DFT results

MgHfSn2 in R-3m, (10-10) surface, 3.8 Å film by r²SCAN => mean distance to the nearest neighbour 2.997 Å, distance between the film's outermost nuclei 3.313 Å, shortest distance between two atoms 2.823 Å
PbCdSnTe₃(010) surface in Imm2, 6.3 Å film by HSE => electron affinity 3.85 eV
VNbO4 in C2/c, (110) surface, 8.8 Å film by HSE => ionization potential 5.86 eV
ZnInSn in F4̄3m by MACE-MPA-0 (machine-learned potential) => formation energy 0.05 eV/atom
NbOBr₂, vanadium at the Nb position in a sheet, 1 in 8 by r²SCAN => substitution energy 0.89 eV
TlCdZrF7 in Cmcm, Zn substituting for Cd, 1 in 4 by GGA-PBEsol => substitution energy -0.14 eV
Mn5Si3-type Ti₅Si₃, Bi(Ti) center (8-fold site), 1 in 30 by HISS => density of states within about 0.4 eV of the Fermi level 0.413 states/eV per atom
BeZnSn₂As₄ in I4̄2m by SCAN => computed widest gap near the Fermi level 0.367 eV, computed gap between filled and empty levels 0.367 eV